DFT results

Crystal; System; Functional; Remark; Result
hydroxylated α-cristobalite SiO2(101) with 4.9 single silanols per nm²; "reaction O-HfCl3* + NH3 → O-HfCl2(NH2)* + HCl (co-reactant's ligand exchange; following O-H* + HfCl4 → O-HfCl3* + HCl; the grafted Hf is bonded to one O and one OH of the surface), lateral cell area of 1.63 nm²"; rev-vdW-DF2//r2SCAN+rVV10; "r2SCAN+rVV10 missed its lab check on barriers; the saddle may be that of another motion"; "activation barrier (from the adsorbed state) 1.77 eV; transition-state energy (relative to the separated reactants) 0.63 eV; reverse barrier (from the adsorbed products) 0.11 eV; overall barrier (largest rise from any state to a later one, desorption included) 1.99 eV"
Si(110) surface with each topmost Si atom bonded to one H atom; etch step (*Si)(*SiH)2Si(OH) + H2O(g) → (*SiH)2Si(OH)2 + *SiH (H2O breaking the Si-Si back bond), 1.25 nm² slab model; HSE06-D3(BJ)//r2SCAN+rVV10 with a ωB97M-V cluster correction; r2SCAN+rVV10 missed its lab check on barriers; "activation barrier (from the adsorbed state) 1.47 eV; transition-state energy (relative to the separated reactants) 1.13 eV; reverse barrier 1.67 eV"